DFT-PBEsol gives substitutional gallium at the Σ7 (321)[1̄11] symmetric tilt grain boundary of fcc Al (boundary area 0.30 nm² per gallium atom, laterally clamped tension normal to the boundary at 0 K, bicrystal with 52 sites, least width 4.9 Å, boundary spacing 14 Å, clean bicrystal length as gauge length, tension counted positive) a normal stress under 0% tensile strain of 0.5 GPa, a normal stress under 3% tensile strain of 3.5 GPa, a normal stress under 6% tensile strain of 5.4 GPa, a normal stress under 9% tensile strain of 6.9 GPa and a normal stress under 12% tensile strain of 8.2 GPa. DFT-r2SCAN predicts that an O atom (bonded to 1 In and 2 Ga; 3.50 Å from the defect) at interstitial H (charge -1; as a hydroxyl; nearest metals Ga at 2.4 Å, Ga at 2.5 Å, In at 2.5 Å, Ga at 3.3 Å and Ga at 3.5 Å) in amorphous multicomponent oxide with In, Ga and Zn cations in a mole ratio of 1:4:1 (remark: not checked against measurements; a learned potential made the glass; the structure isn't a minimum in HSE06; metals trap two of the electrons, and in HSE06 such forms are almost never as stable as charge +1; includes a lasting rearrangement of the glass; without the cell's charged background, about 0.2 eV higher per unit of positive charge; with the core hole its sign may differ) has a ΔE_B(O 1s, initial state) with respect to the pristine-film O average of 0.29 eV and an initial-state chemical shift of the O 1s XPS binding energy from the same atom's defect-free value of 0.14 eV. r²SCAN+rVV10 predicts that the etch step H2O2(g) → H2O (near the surface, with no covalent bond to it) + O (on the site's neighbour Si and a further Si), with the surface's Si-Si and As-Si parted (the first reaction of H2O2 near the Si-Si back bond of (*Si)2(*SiH)SiH; doped with As; As in place of a subsurface Si, two bonds from the site) on Si(100)-(2×1):H with one H per dimer atom (simulation box with 1.18 nm² in-plane area) (remark: a state is metallic, and so sensitive to the k-mesh) has an outward dipole moment of the cell at the TS relative to the unreacted surface of -0.16 e Å. binary-encounter-Bethe (BEB) theory on G0W0 levels//ωB97X-D3(BJ) gives gaseous P(CF3)3 (name: tris(trifluoromethyl)phosphine) (remark: not checked against measurements) a σ_ion (total, electron impact, 100 eV) of 17.2 Å², a σ_ion (total, electron impact, 200 eV) of 15.8 Å², a σ_ion (total, electron impact, 500 eV) of 10.5 Å² and a σ_ion (total, electron impact, 1000 eV) of 6.69 Å². PBEsol ΔSCF on r²SCAN+rVV10 geometries gives a C atom (bonded to 3 H and Al) of intact adsorbed AlMeCl2 on α-cristobalite SiO₂(101) surface with 2.4 OSi(CH3)3 and 2.4 OH groups per nm² (adsorption density 0.61 nm⁻²) (remark: not checked against measurements; one of several forms of this termination) a core-level C 1s binding-energy shift (relative to C bonded to 3 H and Al in gaseous AlMeCl2) of -2.08 eV. one-shot HSE06 on r²SCAN+rVV10 orbitals and geometries predicts that a free-standing (010) film of 6 cation layers cut from polar orthorhombic (Pca21) Hf0.5Zr0.5O2 (polar axis c, Hf and Zr in alternate planes, 2×1 cell, bare, doped with 1 Ti for Hf per 53 Å² cell, dopants in the second cation layer) (remark: not checked against measurements) has an energy of solution of rutile TiO₂ with formation of monoclinic HfO₂ of -0.323 eV per Ti. r²SCAN with semicore states gives an O atom (bonded to 2 In and 2 Zn at 2.04 to 2.22 Å) in amorphous multicomponent oxide with In, Ga and Zn cations in a mole ratio of 1:2:1 (defect-free, melt-quenched sample 6) (remark: such values missed their lab check; a learned potential made the glass; the sign means little, as η is near 1) a nuclear quadrupole coupling constant C_Q of ¹⁷O of -1.94 MHz. DD-PBE0 on HSE06 geometries gives an Au substitutional on Ge (AuGe) in tetragonal GeO₂ (charge 0, spin 1/2, about C2h symmetry, nucleus: O with 2 Ge at 1.87 to 1.92 Å and 1 Au at 1.96 Å, 1.96 Å from the atom with the most spin, mean of 2 alike) an isotropic hyperfine interaction with the oxygen-17 nucleus of -9.45 MHz, an anisotropic ¹⁷O hyperfine coupling constant b (A∥ = a + 2b) of -2.75 MHz, an e²qQ/h for ¹⁷O of 10.4 MHz and an integrated spin magnetization in the atom's Voronoi volume of 0.011 electrons. transition-state theory on r²SCAN+rVV10 predicts that the reaction O-H* + ZnMe2 → O-ZnMe* + CH4 (first ligand exchange) on hydroxylated α-Al₂O₃(0001) surface with 15.3 nm⁻² of bridging OH (simulation box cross-sectional area: 1.37 nm2) (remark: this method missed its lab check on barriers) has a log10 surface reaction rate constant (s⁻¹, from the adsorbed state, 300 °C) of 7.2 and a log10 surface reaction rate constant (s⁻¹, from the adsorbed state, 400 °C) of 8.1. PBEsol ΔSCF on r²SCAN+rVV10 geometries predicts that a surface O atom (bonded to Al, and to Si of the adsorbate; level with the adsorbate-free surface's top heavy atom) beside reacted SiH2Cl2 (split into ClH2Si (on O) and Cl (with no bond to the surface)) on OH/H₂O-terminated AlN(0001) (3:1, one adsorbate on each top Al atom) (adsorption density 1.00 nm⁻²) (remark: its lab check passed, but had no case like this; the slab has an unscreened polarization field; the surface is metastable, as it has a lower form; the slab's own field lowers the top's lines by roughly 0.55 eV against the substrate's; other products may be lower) has an O 1s BE (vs. E_vac of the adsorbate-free surface, one-point calibration to experiment) of 535.69 eV. RPBE on rescaled r²SCAN geometries predicts that a free-standing 1.17 nm thick (10-10) film of Ru (space group P63/mmc) (10 atomic layers, both faces Ru-terminated and cut 0.78 Å above the next layer, with 8.7 F atoms/nm² adsorbed in an ordered layer on the top face, 300 K, current along [0001]) (remark: not checked against measurements; functionals differ widely on its moments) has a ballistic Landauer conductance per width of 14.0 G₀/nm, a ballistic Landauer conductance per cross-sectional area G/A of 0.918 ×10¹⁵ S/m², a (G_bal/A)/(G_bal/A)_bulk of 0.556, a ratio of electrical conductivity to that of the bulk for a common constant relaxation time of 0.297, a majority-spin fraction of the ballistic conductance of 52 % and a fraction of the adsorbate-free film's ballistic conductance along the same lattice direction of 0.840. rev-vdW-DF2 predicts that a 3-atom Nb cluster on hydroxylated monoclinic HfO2(-111), with 2.3 terminal OH and 2.3 bridging OH per nm² (lowest form found, unreacted with the surface) (remark: the same calculation in r2SCAN+rVV10 missed its lab check; may include a change of the surface itself; rests on an intact structure that is metastable against reacting with the surface) has an energy gain per atom on clustering of isolated adatoms (positive if clustering is favorable) of 1.66 eV, an energy required to detach a single atom from the cluster onto the bare surface as an isolated adatom of 2.31 eV and an energy per atom relative to the bulk metal of 2.69 eV.